PBEsol at r2SCAN's lattice predicts that a defect pair of a B-on-Al substitution and a B-on-Al substitution (BAl–BAl) in wurtzite AlN (charge +1, C1 symmetry, local vibrational mode: the highest of 2) has a harmonic wavenumber of 980 cm-1.
DFT (r2SCAN) predicts that an O atom (bonded to 4 In; 3.98 Å from the defect) at interstitial H (charge -1; as a hydroxyl; nearest metals In at 2.5 Å, In at 2.7 Å, In at 2.7 Å, In at 2.7 Å and In at 2.8 Å) in amorphous indium gallium oxide with an atomic In:Ga ratio of 2:1 (remark: not checked against measurements; a learned potential made the glass; metals trap two of the electrons, and in HSE06 such forms are almost never as stable as charge +1; includes a lasting rearrangement of the glass; without the cell's charged background, about 0.2 eV higher per unit of positive charge; with the core hole its sign may differ) has an initial-state O 1s binding-energy shift (relative to its element's mean in the defect-free film) of 0.34 eV and an initial-state O 1s binding-energy shift (relative to the same atom without the defect) of 0.20 eV.
r2SCAN+rVV10 gives a surface Pt atom (bonded to 9 Pt, and to Cl and Hf of the adsorbate; 0.1 Å above the adsorbate-free surface's top heavy atom) beside intact adsorbed HfCl4 on adsorbate-free Pt(111) (surface coverage 0.94 nm⁻²) a shortest bond length Pt-Pt of 2.75 Å, a longest bond length Pt-Pt of 2.93 Å, a bond length Pt-Cl (to the adsorbate) of 2.55 Å and a bond length Pt-Hf (to the adsorbate) of 2.95 Å.
RPBE//rev-vdW-DF2 predicts that the reaction Al(hfac)(CH3)* → Al(CH3)* + hfac* on Al/Cu-terminated θ-CuAl2(101) (hfac: hexafluoroacetylacetonate) (remark: the saddle has no imaginary mode on a rigid slab) has an activation barrier from the adsorbed reactant of 1.26 eV.
DFT (r2SCAN) predicts that interstitial H in a non-crystalline In-Al-Zn mixed oxide (In:Al:Zn = 3:1:2 by moles of metal) (charge -1 (hydroxyl), O–Zn bond length 2.01 Å, O–In 2.21 and 2.39 Å, H to next O 1.78 Å) (remark: a learned potential made the glass; this method's wavenumbers just missed their lab check) has a harmonic O-H stretch wavenumber of 3288 cm-1, a O-H bond length of 0.987 Å and a Bader charge of H of 0.62 e.
hybrid DFT (HSE06) predicts that Pd at a substitutional site (PdC) in C (space group Fd3̄m) (charge -1, spin 3/2, about Td symmetry, nucleus: C with 3 C at 1.49 Å and 1 Pd at 1.87 Å, 1.87 Å from the atom with the most spin, mean of 4 alike) has a principal ¹³C hyperfine value (smallest in size) of 0.47 MHz, a principal ¹³C hyperfine value (middle in size) of 0.47 MHz, a principal ¹³C hyperfine value (largest in size) of 39.9 MHz and a core-polarization part of the isotropic ¹³C hyperfine coupling of -16.4 MHz.
r2SCAN+rVV10 gives the etch step F2(g) → F (on 1 As) + F (on 1 Ga) (F2 breaking its F-F bond) on bare GaAs(110) (1.35 nm² cell) (remark: not checked against measurements; no saddle was found) an activation barrier (from the start of the path) of 0.00 eV.
harmonic transition-state theory on optB88-vdW//rev-vdW-DF2 predicts that the elementary step SiCl₂* + * → SiCl* + Cl* on Rh(100) (remark: the same calculation in rev-vdW-DF2 missed its lab check on barriers; the saddle is mainly another motion than the bond's breaking) has a log10 of the forward rate constant in s⁻¹ (200 °C) of 9.9, a log10 of the forward rate constant in s⁻¹ (300 °C) of 10.4, a log10 of the forward rate constant in s⁻¹ (400 °C) of 10.7, a log10 of the backward rate constant in s⁻¹ (300 °C, per site at unit coverages) of -0.4 and a log10 of the reaction probability per collision from the gas (300 °C) of 0.0.
r2SCAN+rVV10 on rev-vdW-DF2 geometries predicts that an ordered monolayer of the thiol C12H10S (R-SH → RS* + ½ H2, R = biphenyl-4-yl) on bare Ni(111) substrate (3.21 molecules per square nanometre, with 1 in the computational cell) (remark: this kind of calculation missed its lab check; such changes were mostly too negative) has a change in work function on coating of -1.28 eV.
DD-RSH-CAM gives a Sr-on-In substitution (SrIn) in ordered In₀.₅Al₀.₅P (space group P4̄m2) (remark: this method missed its lab check on levels) an emission width at 300 K (electron capture at charge 0) of 0.30 eV.
DFT (r2SCAN) predicts that an O atom (bonded to 1 In, 1 Ga and 1 Zn; 2.91 Å from the defect) at interstitial H (charge -1; as H on metal; nearest metals Ga at 1.7 Å, In at 1.8 Å, Zn at 3.0 Å, In at 3.0 Å and Zn at 3.1 Å) in amorphous oxide with a metal composition of In:Ga:Zn = 2:1:2 (remark: such values missed their lab check; a learned potential made the glass; usually not the lowest form at this charge; includes a lasting rearrangement of the glass) has a quadrupole coupling C_Q of ¹⁷O of 5.61 MHz and a field-gradient asymmetry η of 0.09.
DFT (r2SCAN) gives an O atom (bonded to 3 In at 2.04 to 2.20 Å) in amorphous indium zinc oxide with an atomic In:Zn ratio of 5:1 (sample 5, generated by quenching, no defect introduced) (remark: such values missed their lab check; a learned potential made the glass) a quadrupole coupling C_Q of ¹⁷O of 2.93 MHz and a field-gradient asymmetry η of 0.81.
PBEsol on HSE06 geometries predicts that a defect pair of a Nb-on-Hf substitution and a S-on-O substitution (NbHf–SO) in m-HfO₂ (charge -1, spin 1, on the O site with 3 Hf at a mean 2.08 Å, about C1 symmetry, nucleus: Nb with 6 O at 2.16 to 2.25 Å and 1 S at 2.34 Å, part of the defect and with the most spin) (remark: not checked against measurements) has a quadrupole coupling eQVzz/h of ⁹³Nb of 65.7 MHz.
dielectric-dependent r2SCAN hybrid on r2SCAN geometries predicts that Ru interstitial at the 90° Shockley partial dislocation in Si (space group Fd3̄m) (Burgers vector 1/6⟨112⟩, line along ⟨110⟩, glide plane (111), core structure: glide set, with the double-period reconstruction, one defect per 15.4 Å of line) (remark: the same calculation in r2SCAN missed its lab check) has a binding energy to the dislocation (positive if they attract, charge 0) of 0.52 eV.
DD-r2SCAN gives interstitial Fe (Feᵢ) in alpha-Al₂O₃ (overall spin moment 2 μB when the defect charge is +2, 3 μB when it is +1, metastable arrangement when it is +2) (remark: a lower electronic state was found; such values missed their lab check) a vertical emission energy if radiative (electron capture at charge +2) of 3.50 eV, a vertical photoionization energy (electron release from charge +1) of 6.49 eV, a vertical emission energy if radiative (hole capture at charge +1) of 3.66 eV and a vertical photoionization energy (hole release from charge +2) of 6.65 eV.
DFT (r2SCAN) gives an As-on-Se substitution (AsSe) in zinc-blende ZnSe (charge-state-specific ground-state geometry) (remark: not checked against measurements) a transition level above valence band (0/-1) of 0.29 eV, a pressure coefficient of the transition level's height above the valence band (0/-1) of -3 meV/GPa and a pressure coefficient of the transition level's depth below the conduction band (0/-1) of 69 meV/GPa. As measured, ZnSe (F-43m) has a defect level above the valence band of 110 meV (for As, acceptor, approximate value).
LAK on r2SCAN geometries gives an O atom (bonded to 3 In and 1 Ga; 3.65 Å from the defect) at an O vacancy (charge 0; the missing O was bonded to 2 In and 2 Ga; nearest metals Ga at 1.3 Å, In at 1.9 Å, In at 2.2 Å, Ga at 2.6 Å and Ga at 3.6 Å) in amorphous indium gallium oxide with an atomic In:Ga ratio of 1:1 (remark: such values missed their lab check; a learned potential made the glass) a quadrupole coupling C_Q of ¹⁷O of -3.15 MHz.
PBEsol on HSE06 geometries predicts that a defect pair of a La-on-Zr substitution and interstitial H (La_Zr–Hᵢ) in zircon (ZrSiO₄) (charge +1, spin 1/2, about C1 symmetry, nucleus: Zr with 8 O at 2.06 to 2.30 Å, 2.22 Å from the atom with the most spin) (remark: this charge is never the stable one; the isotropic part is numerically unsure by about 3 MHz; the isotropic part lacks core polarization) has an isotropic ⁹¹Zr hyperfine coupling a of 5.71 MHz.
DFT (r2SCAN) gives a Ga atom (bonded to 4 O at 1.81 to 1.87 Å) (the highest in coupling of 3 such) in amorphous gallium zinc oxide with an atomic Ga:Zn ratio of 5:1 (sample 5, generated by quenching, no defect introduced) (remark: such values missed their lab check; a learned potential made the glass) a quadrupole coupling C_Q of ⁷¹Ga of 12.6 MHz and a field-gradient asymmetry η of 0.80.
r2SCAN-D4/SMD//B3LYP-D4 predicts that the In–O scission reaction between HCl and a water-solvated indium silicate cluster (In(OH)₂(H₂O)-OSi(OH)₃) (microsolvated by 3 additional waters, etchant at 1 mol L⁻¹ with its components already associated, alternative to the lowest-energy path found, new group first adds to the metal) (remark: this method missed its lab check; the metal has fewer neighbors than in many solids, so may react far more easily than its film; the metal may hold too few waters; ωB97M-V's barriers on metals are below measured ones; forms with a further bridge, which can be much lower, were left out) has a Gibbs energy barrier at 25 °C (largest rise from the reactants or any minimum reached first) of 22.5 kJ/mol.
TASK gives missing O atom with F added, near the boundary of amorphous Al₂O₃ on amorphous SiO₂ (1.7 angstroms inside the SiO₂ (amorphous) from interface 1) (remark: one site in one model; a metastable level in HSE06; includes a wider rearrangement of the stack; the same calculation in HSE06 missed its lab check) a transition level above valence band of amorphous Al2O3 (0/-1) of 2.97 eV.
HSE06+rVV10 on r2SCAN+rVV10 geometries gives one Zn atom on a free-standing 1H-MoTe₂ monolayer with a top-bottom Te vacancy pair at the closest possible separation (remark: not checked against measurements; the path didn't fully converge; may not be converged; assumes that the spin changes freely; leaving the opening costs more; at its deepest site the atom has taken the place of one Mo, which it pushed off) a barrier to pass through the sheet from its deepest site of 1.06 eV.
rev-vdW-DF2 gives N₂* on Ir(111) with C5H5 preadsorbed at 1.9 nm⁻² (surface cell area 1.61 nm²) (remark: this method missed its lab check on clean surfaces; the layer has a lower arrangement that the search missed; the clean surface's cell may differ in width) a change in adsorption energy from the clean surface (positive if weaker) of 0.01 eV.
PBEsol ΔSCF on r2SCAN+rVV10 geometries predicts that a C atom (in C4H13N2Si; bonded to N and 3 C) of the adsorbed product of the step N-SiH2(NHtBu)* + NH2 → N-SiH(NH2)(NHtBu)* + H (earlier: SiH2(NHtBu)2 binds at N-H and loses NHtBu as tBuNH2) on Si₃N₄(0001) (β phase, NH₂: 6.0 nm⁻², NH: 6.0 nm⁻²) (surface coverage 0.67 nm⁻²) (remark: not checked against measurements; the product may have lower forms) has a core-level C 1s binding-energy shift (relative to C bonded to N and 3 C in gaseous SiH2(NHtBu)2) of -1.14 eV.